magnesium zinc oxide (MgZn6O7) in Imm2, neutral O vacancy (site 3 of 4), 28-atom host supercell, chemical potentials taken from the elemental phases by HSE06 (remark: doubtful: it includes the strain energy of another functional's geometry) => defect formation energy 3.97 eV
Ba-Ca-Pt-Ga compound BaCaPt2Ga2 in P-3m1, Hf substituting for Ca, on 1 of 4 sublattice sites by HSE06 => substitution energy -0.38 eV